Simulation summary

r²SCAN+rVV10 predicts that Ga2Te2S (Cc) has a mean Bader charge (Ga) of 0.90 e, a mean Bader charge (Te) of -0.44 e and a mean Bader charge (S) of -0.91 e. r2SCAN meta-GGA gives tetragonal Ti₂Ni₉Al (P4/mmm, no. 123) an interband ε2 (3 eV) of 19 and an interband ε2 (5 eV) of 7.5. r2SCAN meta-GGA predicts that MgGa12Al6 (R-3m) has an electrons per atom (filled shells, Ga 4s) of 1.2, a band centre from the Fermi level (filled shells, Ga 4s) of -5.83 eV, an electrons per atom (filled shells, Ga 4p) of 2.0, a band centre from the Fermi level (filled shells, Ga 4p) of -3.82 eV, an electrons per atom (filled shells, Al 3p) of 1.9 and a band centre from the Fermi level (filled shells, Al 3p) of -4.63 eV. r2SCAN meta-GGA predicts that hexagonal Hf₄GaSnC₂ (P6̄m2, no. 187) has a states at the Fermi level of 0.26 per eV per atom.